First-principles data

Fe2Co2Al3Si (space group No. 123), uniaxial [001] strain of -1% / DFT-r2SCAN / magnetic moment: 0.21 μB per atom
Ni7Sn (space group P-6m2), on the lattice of Ni7Ge / DFT (LDA) / magnetic moment: 0.18 μB per atom
LiCoAs2O7 (space group No. 5) / DFT-r2SCAN / magnetic moment: 0.00 μB per atom
Mn2S3 (space group No. 167), at 4.5 gigapascals / DFT (LDA) / magnetic moment: 0.00 μB per atom